Simulation summary

DFT-r2SCAN predicts that Mg_Al at the Σ3 (111)[1-10] STGB in CsCl-type RuAl (substituting on the most compressed Al site, one solute atom per 0.62 nm²) (remark: not checked against measurements) has a segregation energy from a substitutional site in bulk RuAl (negative if bound) of -0.42 eV. DFT-r2SCAN gives P replacing Ru at the coincidence heterointerface of RuAl(110) and the N-terminated (111) face of TiN (substituting on the most open Ru site, one solute atom per 1.64 nm², matched at 13:21 surface cells, rotated by 11.3°, TiN strained by 1.7% and -1.2%) (remark: not checked against measurements; an idealized interface, with no sites tried inside the TiN) a segregation energy from a substitutional site in bulk RuAl (negative if bound) of -0.11 eV.